First-principles data

We ran DFT (LDA) on CaNi4O8 (space group R-3m) (-1% uniaxial strain along [0001]) and found that its magnetization M is 0.13 μB per atom. We ran DFT-PBEsol on FeNiP (space group P-62m) and found that its magnetization M is 0.39 μB per atom. When ZrVBr6 (space group P-31m) (at 1.5 GPa) is calculated with rVV10, the magnetization M is 0.00 μB per atom. We ran DFT (r2SCAN) on MnTa₂O₆ (space group C2/m, No. 12) and found that its magnetization M is 0.56 μB per atom. We ran DFT (r2SCAN) on TiAu₂ (space group I4/mmm, No. 139) ((100) biaxial strain, ε = -1.2%) and found that its magnetization M is 0.17 μB per atom. We ran rev-vdW-DF2 on Fe3Co4Ge (space group P4/mmm) and found that its magnetization M is 1.79 μB per atom. When Ba2SrRuO6 (space group I4/m) is calculated with HISS (remark: not the ground state), the magnetization M is 0.20 μB per atom. We ran HISS on Cu₃Co₄Ge₂ (space group P3̄m1, No. 164) and found that its magnetization M is 0.87 μB per atom. When BaMn₂Bi₂ (space group I4/mmm, No. 139) (at 0.5 gigapascals) is calculated with DFT (r2SCAN), the magnetization M is 0.00 μB per atom. We ran DFT-PBEsol on Ag₂CoSn (space group P6₃/mmc, No. 194) (remark: doubtful) and found that its magnetization M is 0.07 μB per atom. We ran DFT (LDA) on Co (space group R3̄m, No. 166) and found that its magnetization M is 1.52 μB per atom. Measurements on Co (phase not stated) find a saturation moment per atom of 1.72 μB (saturation, low temperature). We ran DD-RSH-CAM on Gd₂Si₂O₇ (space group C2/m, No. 12) ((100) biaxial strain, ε = +1.5%) and found that its magnetization M is 1.27 μB per atom. We ran r2SCAN-L on Ta₃Ti₂CN₄ (space group P6̄m2, No. 187) (fixed Ta₃V₂CN₄ cell) and found that its magnetization M is 0.13 μB per atom. We ran DFT (r2SCAN) on InCrO₂ (space group R3̄m, No. 166) ((112̄0) biaxial strain, ε = +1%) and found that its magnetization M is 0.75 μB per atom. When FeV (space group Pm3̄m, No. 221) is calculated with DFT (r2SCAN) (remark: doubtful), the magnetization M is 0.40 μB per atom. In experiments on FeV (Pm-3m), the saturation moment per atom is 0.49 μB (CuZn type, 0 K, ordered state). When Rb₄RuO₄ (space group C2/m, No. 12) is calculated with r2SCAN+rVV10, the magnetization M is 0.22 μB per atom.